Computed values

[rev-vdW-DF2] tetragonal TiSiAs (P4/nmm, tetragonal): crystal density = 5.31 g cm⁻³, energy above the lowest-energy combination of other phases = -5 meV per atom, N(EF) = 0.38 per eV per atom